{"formula": "amorphous gallium-zinc oxide (2:1 Ga:Zn)", "case": "Ga atom (neighbours O at 1.82, 1.86 and 1.91 Å; H at 1.61 Å; nearest metal Ga at 3.06 Å; 1.61 Å from the defect) at an O vacancy with one H 3.6 Å away (charge -1; as H on metal; the missing O was bonded to 2 Ga and 1 Zn; the metals nearest to the vacant site are Ga at 1.5 Å, Ga at 1.6 Å, Zn at 2.1 Å, Ga at 3.2 Å and Ga at 3.2 Å)", "xc": "r²SCAN", "remark": "such values missed their lab check; a learned potential made the glass; metals trap two of the electrons; includes a lasting rearrangement of the glass", "quadrupole coupling C_Q of ⁷¹Ga [MHz]": -13.0, "field-gradient asymmetry η": 0.50}
{"formula": "amorphous gallium-zinc oxide (5:1 Ga:Zn)", "case": "Ga atom (bonded to 4 O; 3.92 Å from the defect) at an O vacancy (charge +2; the missing O was bonded to 3 Ga; nearest metals Ga at 2.2 Å, Ga at 2.3 Å, Ga at 2.4 Å, Ga at 2.9 Å and Ga at 3.3 Å)", "xc": "r²SCAN", "remark": "such values missed their lab check; a learned potential made the glass", "quadrupole coupling C_Q of ⁷¹Ga [MHz]": 26.9, "field-gradient asymmetry η": 0.07}
{"formula": "a-Ga2O3", "case": "Ga atom (bonded to 5 O; 3.97 Å from the defect) at an O vacancy holding two H (charge +2; as one H on metal and a hydroxyl; the missing O was bonded to 3 Ga; nearest metals Ga at 1.8 Å, Ga at 1.8 Å, Ga at 2.3 Å, Ga at 2.9 Å and Ga at 3.3 Å)", "xc": "r²SCAN", "remark": "such values missed their lab check; a learned potential made the glass", "quadrupole coupling C_Q of ⁷¹Ga [MHz]": 19.4, "field-gradient asymmetry η": 0.20}
{"formula": "amorphous In-Ga oxide (In:Ga = 1:5)", "case": "Ga atom (bonded to 5 O at 1.87 to 1.98 Å), defect-free, quenched sample 3", "xc": "r²SCAN with semicore states", "remark": "such values missed their lab check; a learned potential made the glass; the sign means little, as η is near 1", "quadrupole coupling C_Q of ⁷¹Ga [MHz]": 16.3}